Computed values

[DFT (r2SCAN)] amorphous form of InGaZnO4, Ga atom (bonded to 4 O; 2.97 Å from the defect) at interstitial H (charge +1; as a hydroxyl; nearest metals Ga at 2.4 Å, Zn at 2.5 Å, Zn at 2.7 Å, Zn at 2.8 Å and Ga at 3.0 Å) (remark: not checked against measurements; a learned potential made the glass; without the cell's charged background, about 0.2 eV higher per unit of positive charge; with the core hole its sign may differ): initial-state chemical shift of the Ga 1s binding energy from its mean in the defect-free film = -0.17 eV, initial-state Ga 1s core-level binding energy shift relative to the same atom in the defect-free structure = 0.10 eV
[ωB97M-V/SMD//B3LYP-D4] aqueous-phase scission of the germanium–oxygen bond in Ge(OH)F2-OGe(OH)3 (a molecular model for GeO2) by HF, explicit solvation by 3 further H2O, 1 mol dm⁻³ etchant, by an associative mechanism (remark: this method missed its lab check): ΔG(separated reactants → reactant complex) at 25 °C = 20.4 kJ mol⁻¹, relative free energy ΔG of the adduct IM1 at 25 °C (separated reactants taken as zero) = -17.9 kJ mol⁻¹, Gibbs free energy of TS2 (Ge–O bond formation) relative to the separated reactants at 25 °C = 8.9 kJ mol⁻¹, G(INT2, adduct) − G(separated reactants) at 25 °C = -18.2 kJ mol⁻¹, Gibbs energy of the third reaction intermediate (adduct) minus the summed Gibbs energies of the individual reactants at 25 °C = -12.7 kJ mol⁻¹, free energy ΔG of the fourth reaction intermediate referenced to infinitely separated reactants (adduct, 25 °C) = -2.9 kJ mol⁻¹
[r2SCAN+rVV10] a-Si3N4 with 4.3 NH2/nm² and 4.3 NH/nm², reaction N-H* + RuCp2 → N-Ru(C5H5)* + CpH (RuCp2 = bis(cyclopentadienyl)ruthenium) at a full inhibitor layer of acetylacetone (enol) (bound by Hacac + NH2* → C5H7O2* + NH3; 3.4 per nm²), less one molecule per cell,, A = 1.16 nm² per cell (remark: one patch of a glass that a learned potential made; the slab has a lower form): interatomic distance between the reacting hydrogen and carbon atoms at the transition state = 2.45 angstrom, interatomic distance between the reacting ruthenium and nitrogen atoms at the transition state = 2.25 angstrom, interatomic distance between the reacting nitrogen and hydrogen atoms at the transition state = 1.50 angstrom, shortest of the 5 reacting Ru–C distances at the transition state = 2.13 angstrom, transition-state Ru···C separation, maximum of 5 reacting pairs = 3.02 angstrom
[LAK on r2SCAN geometries] a-InGaZnO (In:Ga:Zn = 1:3:6), O atom (bonded to 1 Ga and 2 Zn; 3.93 Å from the defect) at an O vacancy holding one H (charge -1; as H on metal; the missing O was bonded to 1 Ga and 2 Zn; nearest metals Ga at 1.5 Å, Zn at 1.7 Å, Zn at 1.8 Å, Zn at 2.7 Å and Ga at 3.3 Å) (remark: such values missed their lab check; a learned potential made the glass; metals trap two of the electrons, and in HSE06 such forms are almost never as stable as charge +1): ¹⁷O quadrupole coupling constant (C_Q) = 5.16 MHz
[HISS + transition-state theory with r2SCAN prefactors] interstitial H in amorphous In-Ga oxide (In:Ga = 2:1), 180-atom sample no. 1 (remark: a learned potential made the glass; the activation energy is too high, to judge by measurements): activation energy for defect diffusion (charge +1, 100–400 °C) = 1.26 eV, log10 of the pre-exponential factor of the diffusion coefficient in cm²/s, q = +1, from 100 to 400 °C = -1.4
[DFT (r2SCAN)] rock-salt phase of GaN containing 6.25 at.% Mg (cation basis) with a compensating N-site vacancy fraction of 2.08%, zero pressure, one Ga45Mg3N47 SQS (remark: the same calculation in r2SCAN+rVV10 missed its lab check): energy above the wurtzite phase = 788.7 meV per formula unit
[LAK with a full core hole on r2SCAN geometries] a-InGaZnO (In:Ga:Zn = 3:1:2), O atom (neighbours Zn at 1.97 Å (which has 4 O), In at 2.10 Å (6 O), In at 2.25 Å (6 O), In at 2.60 Å (6 O)), quenched structure 3, no defects, broadening of 1 eV, energy axis shifted so the ZnO peak matches experiment (remark: such values missed their lab check; a learned potential made the glass): O K-edge onset energy (σ = 0.25 Mb) = 531.11 eV, O K-edge XAS intensity-weighted average energy (IWAE, 528–548 eV) = 538.14 eV, location of the 1st of 2 maxima in the O K-edge absorption cross-section = 533.1 eV, hν at the 2nd of 2 O K-edge absorption maxima = 537.5 eV
[harmonic transition-state theory on rev-vdW-DF2] surface reaction CH2CC(ads) + O(ads) → CHCC(ads) + OH(ads) on Ni(111) (remark: this method missed its lab check on barriers): log₁₀(k1/s⁻¹), forward step, per site with θ = 1 for each adsorbed reactant, T = 200 °C = 0.3, log₁₀(k1/s⁻¹), forward step, per site with θ = 1 for each adsorbed reactant, T = 300 °C = 2.5, log₁₀(k1/s⁻¹), forward step, per site with θ = 1 for each adsorbed reactant, T = 400 °C = 4.1, log10 of the backward rate constant in site⁻¹ s⁻¹ at 300 °C and unit coverages = 5.7
[r2SCAN+rVV10] HfCp2Cl2 adsorbed on Si(100)-(2×1), with one OH and one H on each dimer, and every OH on the same side of the row, adsorbed as the whole molecule, 0.85 per square nanometre: closest H···Cl hydrogen-bonding contact, surface O-H as donor = 2.18 angstrom, largest Δd(Hf-Cl) on adsorption = 0.064 angstrom, largest Δd(Hf-C) on adsorption = -0.014 angstrom
[r2SCAN with semicore states] amorphous In-Ga-Zn oxide (In:Ga:Zn = 1:3:2), O atom (bonded to 2 In and 1 Ga at 1.81 to 2.17 Å), defect-free, quenched sample 4 (remark: such values missed their lab check; a learned potential made the glass): ¹⁷O quadrupole coupling constant (C_Q) = 4.66 MHz
[DFT (r2SCAN)] Rh [Fm-3m, no. 225], Ir substituting for Rh at an intrinsic stacking fault (ISF) on (111): Bader charge of Ir at the site nearest the fault plane = -0.16 e, nearest-neighbour distance of Ir at the site closest to the fault plane = 2.679 angstrom, Bader charge on Ir in the bulk-like region far from the fault = -0.15 e, Ir nearest-neighbour distance far from the fault plane = 2.684 angstrom, V_rel (far from the fault) = 0.4 Å3
[transition-state theory on HSE06-D3(BJ)//r2SCAN+rVV10] amorphous HfO2 with 6.7 OH per nm², reaction O-H* + Ru(cymene)(chd) → O-Ru(chd)(cymene·H)* (Ru(cymene)(chd) = (1,3-cyclohexadiene)(p-cymene)ruthenium), 1.19 nm² cell, gas at 10 Pa (remark: r2SCAN+rVV10 missed its lab check on sticking probabilities; a lower path may exist; one patch of a glass that a learned potential made; the product can fall back, so it assumes a further step that takes 1 s; with estimated vibrations): lg(r_net / s⁻¹) per site, competing pathways excluded, T = 150 °C = -20.7, lg(r_net / s⁻¹) per site, competing pathways excluded, T = 250 °C = -17.0, lg(r_net / s⁻¹) per site, competing pathways excluded, T = 350 °C = -15.6, lg(r_net / s⁻¹) per site, competing pathways excluded, T = 450 °C = -15.7
[rev-vdW-DF2] reaction Ru(dmbd)(CO)2* → Ru(dmbd)(CO)* + CO* on Al-terminated RuAl(100), dmbd: 2,3-dimethylbutadiene: stretched Ru-C bond length in the TS geometry (bond breaking) = 2.61 angstrom, TS imaginary mode frequency with a frozen slab (absolute value) = 8 1/cm, net Bader charge of the adsorbate at the transition state = -2.75 e, zero-point energy contribution to the forward activation barrier = 0.00 eV
[r2SCAN-D4/SMD//B3LYP-D4] GeH(GeH3)2-H oxidation at the Ge-H bond (Ge cluster model, oxidant: HO2⁻, solvent: water), concerted oxidation with 6 additional explicit waters, etchant concentration 1 mol L⁻¹ (remark: this method missed its lab check; ωB97M-V's barriers for Ge and SiGe are far above those from measured etch rates): largest free energy barrier at 25 °C measured from the reactants or any preceding minimum = 75.5 kJ mol⁻¹, lg(k/s⁻¹) per bond from Eyring theory at 25 °C and c(etchant) = 1 mol/L = -0.4
[r2SCAN-D4//ωB97X-D3(BJ)] gas-phase ion-pair formation e⁻ + Al(nPr)Cl2 → Al(nPr)Cl⁺ + Cl⁻ + e⁻ (remark: not checked against measurements): Eth (thermochemical, 0 K) = 8.07 eV
[ωB97M-V//ωB97X-D3(BJ)] the gas-phase silylation In(CH3)3 + SiH2Cl2 → In(SiHCl2)(CH3)2 + CH4 (remark: not checked against measurements): ΔrH(298 K) = -50.0 kJ mol⁻¹, reaction Gibbs energy ΔrG at 100 °C and 1 bar = -43.2 kJ mol⁻¹, reaction Gibbs energy ΔrG at 200 °C and 1 bar = -40.6 kJ mol⁻¹, reaction Gibbs energy ΔrG at 300 °C and 1 bar = -37.8 kJ mol⁻¹, reaction Gibbs energy ΔrG at 400 °C and 1 bar = -34.9 kJ mol⁻¹
[B3LYP-D4/C-PCM] second intermediate species formed as H3PO4 splits the indium–oxygen bond of In(OH)2(H2O)-OIn(OH)2(H2O) (a cluster mimicking In2O3) in aqueous solution, 3 further explicit waters, etchant at 1 mol/L, a path on which the metal first binds the new group; at this point: with the bond whole and a new group other than water on the metal: r(In–O_leaving) = 2.198 angstrom
[DFT (r2SCAN)] 2H-S2W [P63/mmc, no. 194], H_i–H_i center, 2H polytype, at the measured lattice, charge 0, C2h symmetry, atom: the other of the defect's two H, with 1 H as neighbours: single-atom spring constant k_max along the stiffest direction with all other atoms clamped = 32.6 eV/Å², on-site force constant along the intermediate principal axis (all other atoms fixed) = 1.33 eV/Å², minimum principal value of the onsite force-constant tensor Φii (all other atoms clamped) = 0.78 eV/Å², EZP(H) − EZP(D) in the harmonic approximation = 59 meV
[LDA on r2SCAN+rVV10 geometries] unsupported 12-cation-layer (001) slab cleaved from ferroelectric o-Hf0.5Zr0.5O2 (Pca21), polar axis along c, alternating Hf and Zr planes, 2 H2O adsorbed on each surface and 1 H⁺ transferred from the positive to the negative surface per 26 Å² cell (remark: not checked against measurements): surface energy σ (mean of both faces, relative to the crystal and free H2O at 0 K) = -0.61 J/m2, energy with respect to the bulk monoclinic (P21/c) phase and isolated H2O at 0 K = -40.0 meV per cation, total energy of the corresponding bulk phase relative to the bulk m-phase (P21/c) = 43.9 meV per cation
[DFT (r2SCAN)] wurtzite-structure AlN containing 4.17 at.% indium and 4.17 at.% yttrium relative to total cations, zero pressure, one Al44In2Y2N48 SQS: ε⊥^S (static, E ⊥ c) = 8.29, static dielectric constant parallel to c at constant strain, ε∥^S = 9.84
[hybrid DFT (HSE06)] V_O defect in the interface region of SiO2 on GaN(1-100), d = 0.7 Å from interface 2 into a-SiO2, first shell 1 Ga / 1 Si (remark: one site in one model; not converged with the cell's size; this method missed its lab check): effective electron correlation energy, U_eff, of the defect in charge state +1 = -0.82 eV
[optB88-vdW//rev-vdW-DF2] bond scission of adsorbed HCOO that gives HCO* and O* on iridium (111) (remark: not checked against measurements): reaction energy relative to isolated adsorbed species, without coadsorbate interactions = 0.50 eV
[G0W0 from r2SCAN + r2SCAN relaxation energies] wurtzite AlN, Ta_i defect (remark: a lower state may be missing; spin-orbit coupling matters here, and is left out; less sure for a partly filled d or f shell; the host's gap may be too narrow; not converged with the cell's size; not checked against measurements): charge-state transition level (0/+) referenced to the VBM = 4.57 eV, charge-state transition level (-/0) referenced to the VBM = 5.25 eV
[hybrid DFT (HSE06)] regular Si-Si bond with added 2 F near the interface of SiO2 on Si(001) (model 3), distance from interface 1 into the Si: 1.6 Å (remark: one site in one model; not checked against measurements): passivation energy E_pass vs. molecular F2 (EF = Ev + Eg/2 of Si, exothermic if negative) = -7.63 eV, passivation reaction energy (negative if exothermic) from 2 HF, releasing H2 (Fermi level at mid-gap of Si) = -1.82 eV
[DD-RSH-CAM] GaAl7N8 [Cm], interstitial C, an ordered alloy (remark: a lower state may be missing; this method missed its lab check on levels): zero-phonon line for electron capture in charge state +2 = 3.33 eV, structural relaxation energy after a defect of charge +2 captures an electron = 1.48 eV, luminescence band maximum for radiative capture of an electron by the defect with charge +2 = 1.85 eV, emission FWHM at 300 K for electron capture in charge state +2 = 1.02 eV
[rev-vdW-DF2] CH3CH(CH3)CH3* dissociation to CH3CH(CH2)CH3* + H* on the CoAl(110) surface exposing both Al and Co: stretched C-H bond length in the TS geometry (bond breaking) = 1.57 angstrom, TS imaginary mode frequency with a frozen slab (absolute value) = 940 1/cm, net Bader charge of the adsorbate at the transition state = -0.26 e, zero-point energy contribution to the forward activation barrier = -0.13 eV
[r2SCAN+rVV10 on rescaled PBEsol geometries] Ag [Fm-3m, no. 225], (110) slab, unreconstructed surface (remark: not checked against measurements): E_vac − EF = 4.19 eV; vs experiment: work function = 4.52 eV (single crystal, (110) face, photoelectric)
[ωB97M-V//ωB97X-D3(BJ)] gaseous Ti(CF3)(OMe)2, name: dimethoxo(trifluoromethyl)titanium (remark: not checked against measurements; spin-contaminated): adiabatic electron affinity (AEA) for forming the rearranged anion = 2.42 eV
[DFT (r2SCAN)] amorphous In-Ga-Zn oxide (In:Ga:Zn = 5:1:6), O atom (neighbours Ga at 1.87 Å (which has 3 O), In at 2.23 Å (5 O), In at 2.29 Å (6 O), In at 2.32 Å (6 O); 2.68 Å from the defect) at an O vacancy (charge +1; the missing O was bonded to 2 In, 1 Ga and 1 Zn; nearest metals Ga at 1.8 Å, In at 2.0 Å, Zn at 2.4 Å, In at 2.7 Å and In at 3.6 Å) (remark: not checked against measurements; a learned potential made the glass; this form is never the stable one in HSE06): A_iso(¹⁷O) = -44.6 MHz, principal ¹⁷O hyperfine coupling constant of smallest magnitude = -31.1 MHz, intermediate-magnitude ¹⁷O A-tensor principal component = -31.3 MHz, ¹⁷O hyperfine principal value (largest in magnitude) = -71.3 MHz
[r2SCAN+rVV10] SiH3(NEt2) adsorbed on fluorinated α-Al2O3(0001), with 15.3 bridging F per nm², coverage 0.73 per nm², intact: surface deformation energy = 0.01 eV, E(adsorbate in adsorbed geometry) − E(relaxed free adsorbate) = 0.04 eV, ΔE_int of the deformed adsorbate and slab = -0.49 eV, nonlocal vdW term of the adsorption energy = -0.35 eV
[DFT (r2SCAN)] wurtzite ZnO, B at the Zn position, net charge +1 e: B displacement from the ideal lattice site = 0.01 angstrom
[r2SCAN-D4//ωB97X-D3(BJ)] MgCl + I⁻ channel of DEA to gaseous MgClI (remark: not checked against measurements): Eth (thermochemical, 0 K) = 0.35 eV